First-principles data

trigonal KGaMo<sub>2</sub>O<sub>8</sub> (space group P-3, trigonal) | r2SCAN | crystallographic density D<sub>x</sub> 3.71 g/cm^3 | cohesive energy 5.31 eV per atom
hexagonal Li<sub>8</sub>CrO<sub>6</sub> (space group P6<sub>3</sub>cm, hexagonal) | r2SCAN | crystallographic density D<sub>x</sub> 2.44 g/cm^3 | energy relative to competing phases 6 meV/atom | cohesive energy 4.31 eV per atom
orthorhombic KBe<sub>4</sub>As<sub>2</sub>Se<sub>2</sub> (space group Amm2, orthorhombic) | rev-vdW-DF2 | crystallographic density D<sub>x</sub> 3.35 g/cm^3 | energy relative to competing phases 89 meV/atom | DOS at E<sub>F</sub> 0.24 per eV per atom
Bi3Ga3Cr2O12 (space group Ia-3d) | r2SCAN+U | crystallographic density D<sub>x</sub> 7.63 g/cm^3 | energy relative to competing phases 21 meV/atom